Computed values

When SnZn2SiO6 (space group R3) is calculated with rigid-ion Morse (force field), the elastic modulus C44 is 88.99 GPa, the Voigt-Reuss-Hill Poisson ratio ν_VRH is 0.308, the longitudinal sound velocity vl (polycrystalline) is 7.414 km s⁻¹, the polycrystalline shear wave velocity is 3.905 km s⁻¹ and the Debye temperature from elastic wave velocities is 606.2 K. When Hf2GeAs3 (space group P-4m2) is calculated with PET-MAD-S 1.6 (machine-learned potential), the elastic modulus C44 is 46.34 GPa, the Voigt-Reuss-Hill Poisson ratio ν_VRH is 0.249, the longitudinal sound velocity vl (polycrystalline) is 4.363 km s⁻¹, the polycrystalline shear wave velocity is 2.523 km s⁻¹ and the Debye temperature from elastic wave velocities is 313.8 K. We ran SevenNet-0 (machine-learned potential) on BaGeO3 (space group R-3m) (lattice fixed to that of BaSiO3) and found that its elastic modulus C44 is 65.51 GPa, its Voigt-Reuss-Hill Poisson ratio ν_VRH is 0.314, its longitudinal sound velocity vl (polycrystalline) is 6.314 km s⁻¹, its polycrystalline shear wave velocity is 3.287 km s⁻¹ and its Debye temperature from elastic wave velocities is 474.9 K. We ran SevenNet-0 (machine-learned potential) on TiLiTl2Cl6 (space group P-3m1) and found that its elastic modulus C44 is 2.36 GPa, its Voigt-Reuss-Hill Poisson ratio ν_VRH is 0.308, its longitudinal sound velocity vl (polycrystalline) is 2.040 km s⁻¹, its polycrystalline shear wave velocity is 1.075 km s⁻¹ and its Debye temperature from elastic wave velocities is 118.4 K. We ran MACE-MPA-0 (machine-learned potential) on AlPt6Cr (space group P4/mmm) and found that its elastic modulus C44 is 114.1 GPa, its Voigt-Reuss-Hill Poisson ratio ν_VRH is 0.328, its longitudinal sound velocity vl (polycrystalline) is 4.542 km s⁻¹, its polycrystalline shear wave velocity is 2.299 km s⁻¹ and its Debye temperature from elastic wave velocities is 310.4 K. When K5CsP2 (space group P3m1) is calculated with PET-OMAD-S (machine-learned potential), the elastic modulus C44 is 5.97 GPa, the Voigt-Reuss-Hill Poisson ratio ν_VRH is 0.297, the longitudinal sound velocity vl (polycrystalline) is 3.178 km s⁻¹, the polycrystalline shear wave velocity is 1.707 km s⁻¹ and the Debye temperature from elastic wave velocities is 172.3 K. We ran PET-OMat-S (machine-learned potential) on Ta2Si (space group I4/mmm) and found that its elastic modulus C44 is 73.33 GPa, its Voigt-Reuss-Hill Poisson ratio ν_VRH is 0.317, its longitudinal sound velocity vl (polycrystalline) is 4.784 km s⁻¹, its polycrystalline shear wave velocity is 2.477 km s⁻¹ and its Debye temperature from elastic wave velocities is 323.4 K. When YGaIn4N6 (space group P3) is calculated with SevenNet-l3i5+D3(BJ) (machine-learned potential), the elastic modulus C44 is 46.54 GPa, the Voigt-Reuss-Hill Poisson ratio ν_VRH is 0.342, the longitudinal sound velocity vl (polycrystalline) is 5.566 km s⁻¹, the polycrystalline shear wave velocity is 2.728 km s⁻¹ and the Debye temperature from elastic wave velocities is 367.6 K. We ran PET-OMAD-S (machine-learned potential) on TaNb4C5 (space group I4/m) and found that its elastic modulus C44 is 103.2 GPa, its Voigt-Reuss-Hill Poisson ratio ν_VRH is 0.285, its longitudinal sound velocity vl (polycrystalline) is 7.066 km s⁻¹, its polycrystalline shear wave velocity is 3.873 km s⁻¹ and its Debye temperature from elastic wave velocities is 577.9 K. We ran PET-OMat-S (machine-learned potential) on Mn3NbZn8 (space group P3m1) and found that its elastic modulus C44 is 44.94 GPa, its Voigt-Reuss-Hill Poisson ratio ν_VRH is 0.253, its longitudinal sound velocity vl (polycrystalline) is 4.651 km s⁻¹, its polycrystalline shear wave velocity is 2.675 km s⁻¹ and its Debye temperature from elastic wave velocities is 361.5 K. We ran SevenNet-l3i5 (machine-learned potential) on YAlCO (space group P63mc) and found that its elastic modulus C44 is 86.57 GPa, its Voigt-Reuss-Hill Poisson ratio ν_VRH is 0.257, its longitudinal sound velocity vl (polycrystalline) is 7.710 km s⁻¹, its polycrystalline shear wave velocity is 4.410 km s⁻¹ and its Debye temperature from elastic wave velocities is 613.3 K. When CdGeN2 (space group R-3m) is calculated with DFT-PBEsol, the elastic modulus C44 is -13.96 GPa.